Computed values

Zr2NiSi2 in Immm; PET-OMat-S (machine-learned potential); lowest Γ-point phonon frequency excluding acoustic modes (imaginary reported as negative): 152.8 1/cm
BaIrBi2 in Cmcm; PET-OMat-S (machine-learned potential); lowest Γ-point phonon frequency excluding acoustic modes (imaginary reported as negative): 13.94 1/cm
ordered Cs0.5Na2.5As in Immm; DFT (LDA); lowest Γ-point phonon frequency excluding acoustic modes (imaginary reported as negative): 27.64 1/cm
TiFe3Ga2 in P4/mmm; PET-OMat-S (machine-learned potential); lowest Γ-point phonon frequency excluding acoustic modes (imaginary reported as negative): 115.0 1/cm
VCr5 in Cmmm; PET-OMat-S (machine-learned potential); lowest Γ-point phonon frequency excluding acoustic modes (imaginary reported as negative): 181.4 1/cm
CoNi7 in I4/mmm; EAM (force field); lowest Γ-point phonon frequency excluding acoustic modes (imaginary reported as negative): 153.9 1/cm
PbCrF4 in C2/m; SevenNet-0 (machine-learned potential); lowest Γ-point phonon frequency excluding acoustic modes (imaginary reported as negative): 69.34 1/cm
AgSbS2 (silver antimony disulfide) in P4mm; MACE-MPA-0 (machine-learned potential); lowest Γ-point phonon frequency excluding acoustic modes (imaginary reported as negative): -28.29 1/cm
Cu6SnO8 in Fm-3m; MACE-MPA-0 (machine-learned potential); lowest Γ-point phonon frequency excluding acoustic modes (imaginary reported as negative): 98.82 1/cm
ordered AsSbSe1.5Te1.5 in Pm; MACE-MPA-0 (machine-learned potential) (remark: doubtful: it relaxed to a cell whose proportions differ from the given one's by over 8%); lowest Γ-point phonon frequency excluding acoustic modes (imaginary reported as negative): 16.67 1/cm
CoAu2CuIn2 in P3m1; PET-OMat-S (machine-learned potential); lowest Γ-point phonon frequency excluding acoustic modes (imaginary reported as negative): 47.28 1/cm
Ir2RhCu21 in P2/m; PET-OMat-S (machine-learned potential); lowest Γ-point phonon frequency excluding acoustic modes (imaginary reported as negative): 47.15 1/cm
Sc4Sb2BiP in P-3m1; MACE-MPA-0 (machine-learned potential); lowest Γ-point phonon frequency excluding acoustic modes (imaginary reported as negative): 72.21 1/cm
TiNbNi2Al4 in Pmm2; DFT (PBEsol); lowest Γ-point phonon frequency excluding acoustic modes (imaginary reported as negative): 79.76 1/cm
Li4CoN2 in Immm; PET-OMat-S (machine-learned potential); lowest Γ-point phonon frequency excluding acoustic modes (imaginary reported as negative): 160.4 1/cm
V2MnIr9 in P4/mmm; SevenNet-0 (machine-learned potential) (remark: not the ground state); lowest Γ-point phonon frequency excluding acoustic modes (imaginary reported as negative): 56.13 1/cm
Pb3MgO in Pm-3m; MACE-MPA-0 (machine-learned potential); lowest Γ-point phonon frequency excluding acoustic modes (imaginary reported as negative): -156.5 1/cm
HfTi5Ge4 in P4/m; PET-OMat-S (machine-learned potential); lowest Γ-point phonon frequency excluding acoustic modes (imaginary reported as negative): 99.46 1/cm
TaRh2Al in P4/mmm; BEEF-vdW; lowest Γ-point phonon frequency excluding acoustic modes (imaginary reported as negative): 127.5 1/cm
MoAu7 in P-6m2; DFT (PBEsol); lowest Γ-point phonon frequency excluding acoustic modes (imaginary reported as negative): 53.13 1/cm
ordered Zn0.5Hg0.5S0.5Se0.5 in P3m1, under biaxial strain of -3% in the (10-10) plane; MACE-MPA-0+D3(BJ) (machine-learned potential); lowest Γ-point phonon frequency excluding acoustic modes (imaginary reported as negative): 28.19 1/cm
InAl3AsPSb2 in I212121; MACE-MPA-0 (machine-learned potential); lowest Γ-point phonon frequency excluding acoustic modes (imaginary reported as negative): 58.50 1/cm
SrPbHf2O6 in P4/mmm; SevenNet-0 (machine-learned potential); lowest Γ-point phonon frequency excluding acoustic modes (imaginary reported as negative): -96.40 1/cm
V2Al in I4/mmm; PET-OMat-S (machine-learned potential); lowest Γ-point phonon frequency excluding acoustic modes (imaginary reported as negative): 259.4 1/cm